When intermetallic SrInSn₂ (P4/mmm, tetragonal) is calculated with DFT (r2SCAN), the spectral width of the hyperbolic region is 0.00 eV, the metric chroma (C*) is 2, the lightness L* is 90, the colour coordinate a* is 1, the b* is -1 and the minimum ħω_p over polarizations is 6.85 eV.
We ran r²SCAN+rVV10 on intermetallic PtPbBi (F4̄3m, cubic) and found that its spectral width of the hyperbolic region is 0.00 eV, its metric chroma (C*) is 18, its lightness L* is 80, its colour coordinate a* is 8, its b* is 16 and its minimum ħω_p over polarizations is 6.73 eV.
When AsCdSb₈ (R3m, rhombohedral) is calculated with r²SCAN+rVV10, the spectral width of the hyperbolic region is 0.00 eV, the metric chroma (C*) is 1, the lightness L* is 90, the colour coordinate a* is 0.00, the b* is 1 and the minimum ħω_p over polarizations is 2.38 eV.
We ran r²SCAN+rVV10 on YBiTe6 (Amm2) and found that its spectral width of the hyperbolic region is 1.03 eV, its metric chroma (C*) is 4, its lightness L* is 80, its colour coordinate a* is 4, its b* is -1 and its minimum ħω_p over polarizations is 0.31 eV.
When intermetallic Ca₂ZnGa₃ (P6/mmm, hexagonal) is calculated with DFT (r2SCAN), the spectral width of the hyperbolic region is 0.35 eV, the metric chroma (C*) is 17, the lightness L* is 86, the colour coordinate a* is -2, the b* is 17 and the minimum ħω_p over polarizations is 3.28 eV.
We ran DFT (r2SCAN) on intermetallic Au₃Zn (I4/mmm, tetragonal) and found that its spectral width of the hyperbolic region is 0.00 eV, its metric chroma (C*) is 17, its lightness L* is 85, its colour coordinate a* is 9, its b* is 14 and its minimum ħω_p over polarizations is 5.85 eV.
When intermetallic ThAu₂Al₂ (I4/mmm, tetragonal) is calculated with DFT (r2SCAN), the spectral width of the hyperbolic region is 0.00 eV, the metric chroma (C*) is 6, the lightness L* is 78, the colour coordinate a* is 0.00, the b* is 6 and the minimum ħω_p over polarizations is 4.36 eV.
When TaMoPt4 (Pmmm) is calculated with DFT (r2SCAN), the spectral width of the hyperbolic region is 0.00 eV, the metric chroma (C*) is 1, the lightness L* is 80, the colour coordinate a* is 1, the b* is -1 and the minimum ħω_p over polarizations is 3.40 eV.
When the vanadium sulfide V₅S₄ (I4/m, tetragonal) is calculated with DFT (r2SCAN), the spectral width of the hyperbolic region is 0.00 eV, the metric chroma (C*) is 3, the lightness L* is 79, the colour coordinate a* is -3, the b* is -1 and the minimum ħω_p over polarizations is 2.40 eV.
When intermetallic MgHgIn (Imm2, orthorhombic) is calculated with DFT (r2SCAN), the spectral width of the hyperbolic region is 0.00 eV, the metric chroma (C*) is 1, the lightness L* is 92, the colour coordinate a* is -1, the b* is -1 and the minimum ħω_p over polarizations is 7.97 eV.
When CdI2-type Te₂Zr is calculated with r²SCAN+D4, the spectral width of the hyperbolic region is 0.00 eV, the metric chroma (C*) is 21, the lightness L* is 66, the colour coordinate a* is 13, the b* is 17 and the plasmonic quality factor −ε_1/ε_2 at 633 nm is 0.26.
When the tantalum silicide TaSi₂ (I4/mmm, tetragonal) is calculated with r²SCAN+rVV10, the spectral width of the hyperbolic region is 0.00 eV, the metric chroma (C*) is 3, the lightness L* is 74, the colour coordinate a* is 1, the b* is 3 and the minimum ħω_p over polarizations is 5.04 eV.